Task: estimate the transition-state theory on ωB97M-V//r2SCAN+rVV10 result for HfCl4 adsorbed on OH-terminated α-cristobalite SiO2(101) (single silanols, 4.9 OH/nm²) (1.63 nm² cell) (remark: not checked against measurements).
Answer: Arrhenius E_des for intact molecular desorption at 250 °C 1.16 eV, log10 of the molecular desorption rate constant in s⁻¹ at 150 °C 4.1, log10 of the molecular desorption rate constant in s⁻¹ at 250 °C 6.8, log10 of the molecular desorption rate constant in s⁻¹ at 350 °C 8.5 and log10 of the molecular desorption rate constant in s⁻¹ at 450 °C 9.8

Q: What does transition-state theory on rev-vdW-DF2//r2SCAN+rVV10 give for MoO2Cl2 adsorbed on a full inhibitor layer of phenol (bound by phenol → C6H5O* + H*; 1.7 per nm²), less one molecule per cell, on amorphous Si3N4 with 4.3 NH2 and 4.3 NH per nm² (1.16 nm² cell) (remark: not checked against measurements; one patch of a glass that a learned potential made; the slab has a lower form; with estimated vibrations)?
A: The Arrhenius E_des for intact molecular desorption at 400 °C is 1.22 eV, the log10 of the molecular desorption rate constant in s⁻¹ at 250 °C is 6.9, the log10 of the molecular desorption rate constant in s⁻¹ at 400 °C is 9.5 and the log10 of the molecular desorption rate constant in s⁻¹ at 550 °C is 11.2.

Q: What does transition-state theory on r2SCAN+rVV10 give for (dimethylamino)trimethylsilane adsorbed on bare W(110) (1.13 nm² cell)?
A: The Arrhenius E_des for intact molecular desorption at 250 °C is 1.33 eV, the log10 of the pre-exponential for desorption of the adsorbed molecule without reaction, in s⁻¹, at 250 °C is 19.1, the log10 of the molecular desorption rate constant in s⁻¹ at 150 °C is 3.1, the log10 of the molecular desorption rate constant in s⁻¹ at 250 °C is 6.2, the log10 of the molecular desorption rate constant in s⁻¹ at 350 °C is 8.3 and the log10 of the molecular desorption rate constant in s⁻¹ at 450 °C is 9.7.